Computed values

DFT-HSE06 gives V<sub>Al</sub><sup>0</sup> (next to 4 N) in Al<sub>5</sub>AsN<sub>4</sub> [Cm, monoclinic] (supercell size: 30 atoms, reference: pure elements) (remark: doubtful: it includes the strain energy of another functional's geometry) a formation energy E<sub>f</sub> of 6.2 eV.